Simulation summary

Task: estimate the r²SCAN result for triclinic CdZnSi2SbP3 (#1) (at 4 gigapascals) (remark: without LO-TO splitting).
Answer: highest optical phonon frequency at Γ 500 cm⁻¹

Q: What does GGA-PBEsol give for HfGe3Si2N8 (R3m) (remark: without LO-TO splitting)?
A: The highest optical phonon frequency at Γ is 974 cm⁻¹.

Task: estimate the PET-OMAD-S (machine-learned potential) result for Ca2Os2Ge2C (C2/m) (+3.6% shear strain between [010] and [001]) (remark: without LO-TO splitting).
Answer: highest optical phonon frequency at Γ 928 cm⁻¹

Q: What does PET-OMAD-S+D3(BJ) (machine-learned potential) give for SbF3 (Ama2) (at 1 GPa) (remark: without LO-TO splitting)?
A: The highest optical phonon frequency at Γ is 535 cm⁻¹.

Task: estimate the GGA-PBEsol result for rhombohedral Al5As2Sb3 (#160) (remark: without LO-TO splitting).
Answer: highest optical phonon frequency at Γ 360 cm⁻¹

Task: estimate the SevenNet-0 (machine-learned potential) result for orthorhombic TiNi2 (#63) (remark: without LO-TO splitting).
Answer: highest optical phonon frequency at Γ 275 cm⁻¹

Q: What does GGA-PBEsol give for trigonal Ru2NiAl3 (#164) (+4.5% biaxial strain parallel to (0001)) (remark: without LO-TO splitting)?
A: The highest optical phonon frequency at Γ is 381 cm⁻¹.

Q: What does GGA-PBEsol give for RuCuIr2 (Fm-3m) (remark: without LO-TO splitting)?
A: The highest optical phonon frequency at Γ is 200 cm⁻¹.

Task: estimate the r²SCAN result for trigonal GaAl5N4P2 (#156) (at 4.5 gigapascals) (remark: without LO-TO splitting).
Answer: highest optical phonon frequency at Γ 773 cm⁻¹

Q: What does AM05 give for Hf2RuCu (Fm-3m) (remark: without LO-TO splitting)?
A: The highest optical phonon frequency at Γ is 166 cm⁻¹.

Task: estimate the HSE result for monoclinic Cd3PFI2 (#6) (remark: without LO-TO splitting).
Answer: highest optical phonon frequency at Γ 338 cm⁻¹

Task: estimate the HSE result for ScAgZnAl (F-43m) (remark: without LO-TO splitting).
Answer: highest optical phonon frequency at Γ 237 cm⁻¹